Calculated properties

triclinic Sn4O(PO4)2 (P-1) by r2SCAN => Sn 5s orbital occupancy per atom 1.6, mean energy of the filled tin 5s states measured from the valence band edge -4.02 eV, Sn 5p orbital occupancy per atom 1.2, mean energy of the filled tin 5p states measured from the valence band edge -3.39 eV, P 3p orbital occupancy per atom 1.1, mean energy of the filled phosphorus 3p states measured from the valence band edge -6.17 eV
triclinic C11H18EuI2N4O3 (P-1) by r2SCAN+rVV10 => theoretical VBM–CBM gap 0.09 eV
Sr2Zn3Al4Si (P-4m2) by r2SCAN => Bader partial charge averaged over Sr sites 1.33 e, Bader partial charge averaged over Zn sites -1.25 e, Bader partial charge averaged over Al sites 0.71 e, Bader partial charge averaged over Si sites -1.78 e
monoclinic ZnSbBO5 (C2/c) by r2SCAN shifted to the HSE06 gap => n at 589 nm along the indicatrix axis 14° from the crystallographic c axis 1.84, refractive index at 589 nm for light polarized at 41° to a 1.88, b-axis refractive index at 589 nm 1.90